DFT results

Cu₃Er₃Sb₄ (I4̄3d) | hybrid DFT (HSE06) (remark: 4f levels left out) | calculated band gap E_g 0.66 eV
MnBr₂·4H₂O (P2₁/c) | r2SCAN+U+rVV10 | electron density-of-states effective mass 0.37 m0 | N_C (300 K) 5.8e+18 cm⁻³ | energy of the next same-spin conduction band above the lowest conduction band 0.79 eV | effective hole mass for density of states calculations 17 m0 | VB effective density of states at 300 K 1.8e+21 cm⁻³ | energy separation to the next valence band of the same spin 0.00 eV
Cu₂Pd₇Sr₃ (R3̄m) | DFT (r2SCAN) | atomic volume 18.8 Å³ per atom
AuAgCaSr (Amm2) | DFT (r2SCAN) | magnitude of e²qQ/h at the Ca site 0.988 MHz | maximum calcium nuclear quadrupole resonance (NQR) frequency 0.211 MHz | electric field gradient (EFG) V_zz at silver nuclei 7.70 ×10²¹ V/m² | electric field gradient asymmetry η at the silver nucleus 0.02
Pt₄RhMo (C2/m) | DFT (r2SCAN) | worst-axis resistivity scaling figure of merit ρ_0 × λ 9.41 ×10⁻¹⁶ Ω m²
Mn₃V₂Ge₂ (R3m) | DFT (r2SCAN) | interband ε_2 at 0.5 eV 42 | interband ε_2 at 0.75 eV 27 | interband ε_2 at 1 eV 21 | interband ε_2 at 1.25 eV 22 | interband ε_2 at 1.5 eV 18 | interband ε_2 at 2 eV 23
MoKCs₂Br₆ (Fm3̄m) | r2SCAN+U+rVV10 | maximum bromine nuclear quadrupole resonance (NQR) frequency 81.7 MHz
Pt7SnP2 (I4/mmm) | DFT (r2SCAN) | formation energy from the elements -0.38 eV/atom
CrCoNiRh (Pmmm) | DFT (r2SCAN) | interband ε_2 at 3 eV 18 | interband ε_2 at 5 eV 5.7
alpha-KNO3 (Pnma) | hybrid DFT (HSE06) | calculated E_g (direct) 5.00 eV | bandgap calculated with spin–orbit coupling (SOC) 5.00 eV
RuMo₅V₆ (Immm) | DFT (r2SCAN) | avg. Bader vol. (V) 10.4 Å³ | avg. Bader vol. (Mo) 17.5 Å³ | avg. Bader vol. (Ru) 19.1 Å³
Ni8Ge2As (Immm) | DFT (r2SCAN) | avg. Bader vol. (Ni) 11.0 Å³ | avg. Bader vol. (Ge) 12.7 Å³ | avg. Bader vol. (As) 14.2 Å³